DFT results

YPd$_3$P (space group I4mm) by DFT-PBEsol → DOS near E$_F$ (about ±0.2 eV) 0.574 states/eV per atom, Hill shear modulus 48.69 GPa, Young's modulus E in the Hill approximation 132.0 GPa, C11 185.4 GPa, C12 134.6 GPa, C13 124.6 GPa
ordered Sn$_{0.375}$Si$_{0.125}$Ge$_{0.5}$ (space group Amm2) by MS-PBEl → DOS near E$_F$ (about ±0.2 eV) 0.056 states/eV per atom
WRu$_3$Al$_2$ (space group P4/mmm), (100) plane strained biaxially by +1% by HISS → DOS near E$_F$ (about ±0.2 eV) 0.255 states/eV per atom, ⟨σ$_∥$⟩ (tension positive) 4.334 GPa
Nb4N5 (space group I4/m), -0.75% uniaxial strain along [100] by DFT (LDA) → DOS near E$_F$ (about ±0.2 eV) 0.214 states/eV per atom
ZnLaSn (space group P4/nmm), in the MgLaSn lattice by r2SCAN-L → DOS near E$_F$ (about ±0.2 eV) 0.795 states/eV per atom
WTa3 (space group Cmmm) by DFT-HSE06 → DOS near E$_F$ (about ±0.2 eV) 0.825 states/eV per atom, average Fermi velocity 5.707 10⁵ m/s
CaScCu$_2$Ge$_2$ (space group P-3m1) by optB86b-vdW → DOS near E$_F$ (about ±0.2 eV) 0.413 states/eV per atom
ScPd$_2$Zn$_3$ (space group P6/mmm) by DFT-PBEsol → DOS near E$_F$ (about ±0.2 eV) 0.579 states/eV per atom, Hill shear modulus 48.66 GPa, Young's modulus E in the Hill approximation 129.6 GPa, C11 182.9 GPa, C12 94.84 GPa, C13 90.89 GPa
Lu2PtAg (space group P4/mmm) by HISS → DOS near E$_F$ (about ±0.2 eV) 0.439 states/eV per atom, average Fermi velocity 8.118 10⁵ m/s
TiW$_3$ (space group P2/m) by DFT-r2SCAN → DOS near E$_F$ (about ±0.2 eV) 0.850 states/eV per atom, average Fermi velocity 4.159 10⁵ m/s, intraband plasma frequency ω$_p$ (isotropic average) 6.238 eV, (ρλ)_avg over directions 7.462 10⁻¹⁶ Ω m²
Nb$_2$Ru (space group P-3m1) by MS0 → DOS near E$_F$ (about ±0.2 eV) 0.417 states/eV per atom
rock-salt tantalum(IV) carbide by HSE12s → DOS near E$_F$ (about ±0.2 eV) 0.256 states/eV per atom, average Fermi velocity 11.74 10⁵ m/s
HfZrCoNi (space group Amm2) by DFT-HSE06 → DOS near E$_F$ (about ±0.2 eV) 0.618 states/eV per atom, average Fermi velocity 3.522 10⁵ m/s
ordered PbGe$_{0.25}$Sn$_{0.75}$ (space group P-43m) by r2SCAN+SOC → DOS near E$_F$ (about ±0.2 eV) 0.131 states/eV per atom
HfTaSi (space group Ima2) by BEEF-vdW → DOS near E$_F$ (about ±0.2 eV) 0.541 states/eV per atom
NiAs-type niobium(II) sulfide (space group P6$_3$/mmc), +3% biaxial strain in (10-10), no Poisson relaxation by LAK → DOS near E$_F$ (about ±0.2 eV) 0.745 states/eV per atom, average Fermi velocity 5.000 10⁵ m/s, energy relative to the unstrained structure 33.16 meV atom⁻¹, ⟨σ$_∥$⟩ (tension positive) 10.16 GPa
Ni$_2$CuGa (space group P4/mmm) by r2SCAN+rVV10 → DOS near E$_F$ (about ±0.2 eV) 0.299 states/eV per atom
WV$_3$C$_4$ (space group Pmm2), in the WMo$_3$C$_4$ lattice by DFT (LDA) → DOS near E$_F$ (about ±0.2 eV) 1.017 states/eV per atom
Heusler Ni$_2$MgSb by BEEF-vdW → DOS near E$_F$ (about ±0.2 eV) 0.451 states/eV per atom, average Fermi velocity 5.920 10⁵ m/s
L21 TiNi$_2$In by DFT-HSE06 → DOS near E$_F$ (about ±0.2 eV) 0.608 states/eV per atom, average Fermi velocity 3.998 10⁵ m/s
Mg$_4$LaSi$_3$ (space group P4/mmm) by DFT-HSE06 → DOS near E$_F$ (about ±0.2 eV) 0.231 states/eV per atom
RuCu$_2$Ag (space group P3m1) by TASK → DOS near E$_F$ (about ±0.2 eV) 0.714 states/eV per atom, average Fermi velocity 4.788 10⁵ m/s
NbCuB (space group P-62m) by DFT (LDA) → DOS near E$_F$ (about ±0.2 eV) 0.469 states/eV per atom
PtCo$_2$Pd (space group P4mm) by DFT-r2SCAN (remark: doubtful: it relaxed to a cell whose proportions differ from the given one's by over 8%) → DOS near E$_F$ (about ±0.2 eV) 0.792 states/eV per atom, average Fermi velocity 3.894 10⁵ m/s, DOS spin polarization near E$_F$ -63.53 %, Hill shear modulus 82.03 GPa, Young's modulus E in the Hill approximation 217.6 GPa, C11 325.7 GPa
NbV2Mo (space group F-43m) by DFT-r2SCAN → DOS near E$_F$ (about ±0.2 eV) 1.330 states/eV per atom, average Fermi velocity 4.269 10⁵ m/s, intraband plasma frequency ω$_p$ (isotropic average) 7.460 eV, (ρλ)_avg over directions 4.639 10⁻¹⁶ Ω m²
In$_4$NAs$_2$Bi (space group R3m) by r2SCAN+rVV10 → DOS near E$_F$ (about ±0.2 eV) 0.143 states/eV per atom
VSn$_2$S$_3$Se$_3$ (space group R3), (0001) plane strained biaxially by +1.2% by rVV10 → DOS near E$_F$ (about ±0.2 eV) 0.312 states/eV per atom, energy relative to the unstrained structure 2.335 meV atom⁻¹, ⟨σ$_∥$⟩ (tension positive) 1.310 GPa
ordered Sc$_2$P$_{0.5}$As$_{0.5}$Bi (space group P2/m), [010]–[001] shear strain: +1.8% by r2SCAN-L → DOS near E$_F$ (about ±0.2 eV) 0.238 states/eV per atom
Ti$_2$TaPb (space group P4/mmm) by TM → DOS near E$_F$ (about ±0.2 eV) 0.673 states/eV per atom, average Fermi velocity 3.673 10⁵ m/s
BaLiIn$_3$ (space group I-4m2), in the BaZnIn$_3$ lattice by DFT-HSE06 → DOS near E$_F$ (about ±0.2 eV) 0.376 states/eV per atom
Y$_2$Rh (space group Fm-3m) by TM → DOS near E$_F$ (about ±0.2 eV) 0.981 states/eV per atom, average Fermi velocity 4.101 10⁵ m/s
ZrAgZnIn (space group P4mm) by HISS → DOS near E$_F$ (about ±0.2 eV) 0.348 states/eV per atom, average Fermi velocity 7.051 10⁵ m/s